Computed values

We ran r²SCAN on an O atom (bonded to 4 In; 3.34 Å from the defect) at an O vacancy holding one H (charge -1; as H on metal; the missing O was bonded to 3 In and 1 Zn; nearest metals Zn at 1.7 Å, In at 2.1 Å, In at 2.4 Å, In at 2.5 Å and In at 3.5 Å) in amorphous multicomponent oxide with In, Ga and Zn cations in a mole ratio of 3:1:2 (remark: such values missed their lab check; a learned potential made the glass; it may ionize in a larger cell; metals trap two of the electrons, and in HSE06 such forms are almost never as stable as charge +1) and found that its quadrupole coupling C_Q of ¹⁷O is -1.71 MHz and its field-gradient asymmetry η is 0.39. We ran r²SCAN on a Ga atom (bonded to 3 O and 1 H; to 4 O without the defect; 1.84 Å from the defect) at an O vacancy holding one H (charge -1; as H on metal; the missing O was bonded to 2 Ga and 1 Zn; nearest metals Ga at 1.8 Å, Ga at 1.9 Å, Zn at 2.4 Å, Zn at 3.1 Å and Zn at 3.3 Å) in InGaZnO4 (amorphous, low density, 5.24 g/cm³) (remark: not checked against measurements; a learned potential made the glass; metals trap two of the electrons, and in HSE06 such forms are almost never as stable as charge +1; without the cell's charged background, about 0.2 eV higher per unit of positive charge; with the core hole its sign may differ) and found that its initial-state Ga 1s binding-energy shift (relative to its element's mean in the defect-free film) is 0.86 eV and its initial-state Ga 1s binding-energy shift (relative to the same atom without the defect) is 0.93 eV. We ran detailed balance with unit sticking on r2SCAN+rVV10//rev-vdW-DF2 on H2 adsorbed on W(110) (remark: the same calculation in rev-vdW-DF2 missed its lab check on binding energies) and found that its log10 of the desorption rate constant in s⁻¹ (200 °C) is 8.8, its log10 of the desorption rate constant in s⁻¹ (300 °C) is 9.7 and its log10 of the desorption rate constant in s⁻¹ (400 °C) is 10.4. We ran r2SCAN-D4//ωB97X-D3(BJ) on gaseous Mg(NMe2)⁺ (triplet, cation of: (dimethylamido)magnesium) (remark: a ground state's spin is unsure) and found that its electronic energy of the singlet relative to the triplet is 0.27 eV. When an O atom (bonded to 2 In, 1 Ga and 1 Zn; 2.83 Å from the defect) at an O vacancy holding one H (charge -1; as H on metal; the missing O was bonded to 1 In and 3 Zn; nearest metals Zn at 1.6 Å, Zn at 1.8 Å, In at 2.0 Å, Zn at 2.1 Å and Zn at 3.5 Å) in amorphous multicomponent oxide with In, Ga and Zn cations in a mole ratio of 1:1:4 is calculated with r²SCAN (remark: such values missed their lab check; a learned potential made the glass; it may ionize in a larger cell; metals trap two of the electrons, and in HSE06 such forms are almost never as stable as charge +1), the quadrupole coupling C_Q of ¹⁷O is -2.63 MHz and the field-gradient asymmetry η is 0.15. When the reaction CH3CO* → CH3C* + O* on Mo(111) is calculated with RPBE//rev-vdW-DF2, the activation barrier from the adsorbed reactant is 0.64 eV. When the reaction O-H* + HfCp2Me2 → O-Hf(C5H5)Me2* + CpH (HfCp2Me2 = bis(cyclopentadienyl)dimethylhafnium) at a full inhibitor layer of (dimethylamino)trimethylsilane (bound by SiMe3(NMe2) + H* → SiC3H9* + C2H7N; 2.5 per nm²), less one molecule per cell, on amorphous HfO2 with 6.7 OH per nm² (1.19 nm² cell) is calculated with ωB97M-V//r2SCAN+rVV10 (remark: not checked against measurements; from a constrained structure, not a true saddle; one patch of a glass that a learned potential made), the transition-state energy (relative to the separated reactants) is 1.28 eV, the activation barrier (from the adsorbed state) is 2.52 eV and the shift of the transition-state energy by the inhibitor (inhibited less uninhibited surface, each at its best site) is 1.23 eV. We ran ωB97M-V//ωB97X-D3(BJ) on the dipolar dissociation (DD) channel e⁻ + CF3CH2OH → H⁻ + [CF3CHOH]⁺ + e⁻ (gas phase) (parent molecule: 2,2,2-trifluoroethanol) (remark: not checked against measurements) and found that its thermochemical threshold energy at 0 K is 11.44 eV. We ran r2SCAN+rVV10 on the reaction C2H2N3* + H* → triazole at a full inhibitor layer of 1,2,4-triazole (bound by triazole + OH* → C2H2N3* + H2O; 3.4 per nm²) on OH-terminated amorphous SiO2 (4.1 OH nm⁻²) (supercell area of 1.45 nm²) (remark: one patch of a glass that a learned potential made; the slab has a lower form) and found that its Bader charge of the reacting Si atom at the transition state is 3.30 e, its Bader charge of the reacting O atom at the transition state is -1.59 e and its Bader charge of the reacting H atom at the transition state is 0.58 e. When SiCHCH2(ads) → CH2CH(ads) + Si(ads) on the Cu(111) surface is calculated with harmonic transition-state theory on RPBE//rev-vdW-DF2 (remark: the saddle has no imaginary mode on a rigid slab), the log10 of the forward rate constant in s⁻¹ (200 °C) is -2.7, the log10 of the forward rate constant in s⁻¹ (300 °C) is -0.2, the log10 of the forward rate constant in s⁻¹ (400 °C) is 1.6 and the log10 of the backward rate constant in s⁻¹ (300 °C, per site at unit coverages) is 12.2. When S on O's site in MgO (Fm-3m) (net spin 0 μB at charge +4 and 1 μB at charge +3) is calculated with r²SCAN (remark: one charge is never the lowest (negative U); the spin is unsure; an unsure charge correction; one charge would lose its carrier to a band; such values missed their lab check), the relaxation energy (charge +3, from the geometry of charge +4) is 3.50 eV. When loss of one H atom from adsorbed HCO to the surface, forming CO* and H*, on Al-terminated CuAl2(001) (θ phase) is calculated with harmonic transition-state theory on r2SCAN+rVV10//rev-vdW-DF2 (remark: the same calculation in rev-vdW-DF2 missed its lab check on barriers), the log10 of the forward rate constant in s⁻¹ (200 °C) is -2.9, the log10 of the forward rate constant in s⁻¹ (300 °C) is 0.1, the log10 of the forward rate constant in s⁻¹ (400 °C) is 2.3 and the log10 of the backward rate constant in s⁻¹ (300 °C, per site at unit coverages) is 11.8. When BCl3 on the bare p(2×2)-reconstructed Si(100) surface with buckled dimers (molecular adsorption, coverage 0.85 nm⁻²) is calculated with RPA+rSE@PBEsol//r2SCAN+rVV10 (remark: not checked against measurements; at best metastable, as a reacted form is lower in r2SCAN+rVV10), the adsorption energy (negative if bound) is -1.13 eV. When the reaction AlCl3(NH3)2* + 3 H* (on O) → Al vacancy holding 3 H + AlCl3(NH3)2(g) at a top Al atom (originally bonded to 3 O) on Al2O3(0001) (α phase, bare surface) (cell area 1.37 nm²) is calculated with rev-vdW-DF2//r2SCAN+rVV10 (remark: not checked against measurements; a state may be metastable), the desorption energy of the etch product is 3.02 eV. We ran PBEsol on Hf-alloyed SrTiO3 perovskite with 1 Hf on the Ti sublattice per 4 formula units ((001)-oriented film fully strained on SrRuO3, P1 symmetry, pseudocubic axes a ≤ b) (remark: the same calculation in PBEsol on the r2SCAN+rVV10 structure missed its lab check; functionals give different space groups; for one orientation of the dopants) and found that its optical permittivity along a is 5.67, its optical permittivity along b is 5.67 and its optical permittivity along c is 5.46. We ran r2SCAN+rVV10 on the reaction Si-O + H2 → Si-H + H-O of one molecule with one Si-O bond in fluorinated silica glass (SiOF) at 7 at.% F (simulated as Si36F8O68) (at one 1.63 Å bond picked for a low product, with the attacked Si bonded to 4 O, and the leaving O to 2 Si at an angle of 123° to the bond, before the molecule comes) (remark: the glass is a bond-switching model) and found that its Bader charge of the attacked Si is 3.26 e and its Bader charge of the leaving O is -1.63 e.